Calculated properties

| formula | symmetry | case | method | computed E_g [eV] | experiment |
|---|---|---|---|---|---|
| rhombohedral Sb2Te3 | R-3m | +0.8% uniaxial strain along [1-100] | r2SCAN0+SOC | 0.5 | unstrained Sb2Te3 (R-3m): band gap 0.3 eV (300 K) |
| AlS₂Sn | R-3m | - | optB88-vdW | 0.0 | - |
| Ag₂CeGa | Fm-3m | - | PBEsol+D3 | 0.0 | - |
| Al₃CN₂Ti₆ | C2/m | lattice fixed to that of Hf₆Al₃CN₂ | HSE12s | 0.0 | - |
| AlAu | Pm-3m | lattice fixed to that of PdAl | DFT (LDA) | 0.0 | unstrained AlAu (phase not stated): band gap 0 eV (metallic, no gap) |
| CoB (cobalt monoboride) | Pnma | - | PBEsol+DMFT | 0.0 | band gap 0 eV (a metal, no gap) |
| Co₂Si₂TaTi | Amm2 | under biaxial strain of -3.6% in the (010) plane, other dimensions fixed | r2SCAN+SOC | 0.0 | - |
| MgGa2PbN4 | I-42m | - | TASK | 1.3 | - |
| Pb₂Se₃Te₂Zn₃ | R3m | lattice fixed to that of Cd₂Zn₃Se₃Te₂ | DFT-HSE06 | 1.1 | - |
| NaCdPO4 | I-4 | - | DD-RSH-CAM | 7.9 | - |
| AgGa₂LiSe₃Te | P1 | - | DFT-r2SCAN | 1.7 | - |
| ScAl2N3 | I-4m2 | +1% uniaxial strain along [001] | DFT-HSE06 | 3.6 | - |
| RbRhSe₂ | R3m | - | DFT-HSE06 | 1.8 | - |
| AlIn₅Ni₂Rh₄ | I4/mmm | lattice fixed to that of Co₄Ni₂AlIn₅ | DFT-PBEsol | 0.0 | - |
| C₂NaPtRb | P3m1 | - | DFT-HSE06 | 1.3 | - |
| AlBN₂ | Cm | biaxially strained by -0.5% in the (100) plane | MN15 | 5.9 | - |
| AuMoV₂ | P4/nmm | - | HSE12 | 0.0 | - |
| CaGa2Si2 | P-3m1 | - | DFT-HSE06 | 0.0 | - |
| InGeTe3 | P-31m | - | DD-RSH-CAM | 1.1 | - |
| chalcopyrite ZnGeAs2 | I-42d | +3.6% biaxial strain in the (001) plane, other dimensions held | rVV10 | 0.0 | unstrained ZnGeAs2 (I-42d): band gap 1.16 eV (thermal gap, extrapolated to 0 K, conductivity) |
| Au3Zn | P4/mmm | - | BEEF-vdW | 0.0 | - |
| wurtzite beryllium monoxide | - | at a pressure of 6 GPa | DD-r2SCANH | 11.8 | BeO (bromellite, P63mc) at ambient pressure: band gap 10.2 eV |
| As₄BeCdGe₂ | I-4 | - | DFT-r2SCAN | 0.6 | - |
| NiRuSc₂ | Fm-3m | - | DFT (LDA) | 0.0 | - |
| Pb₂Se₆Te | C2/m | - | DFT-r2SCAN | 0.0 | - |
| Ti4TaV3C4 | R3m | - | DFT-HSE06 | 0.0 | - |
| Mg₂Pb₅S₄Se₃ | R3m | - | BEEF-vdW | 0.5 | - |
| CuPd₅ | P4/mmm | - | DFT-r2SCAN | 0.0 | - |
| KHCl2 | I4/mcm | - | HISS | 7.5 | - |
| tetragonal scheelite BiVO4 | I41/a | -2% biaxial strain in the (001) plane | DFT-HSE06 | 3.3 | - |
| NbMo2RuN4 | P3m1 | - | SOGGA | 0.0 | - |
| AlGaN₄Sc₂ | P4/mmm | at a pressure of 7.5 GPa | WC | 0.5 | - |